NaLiTa2O6 (No. 38) by HSE06@PBE → computed band gap 4.35 eV
GeSi4C5 (No. 156) by GFN1-xTB (tight binding) → computed band gap 2.15 eV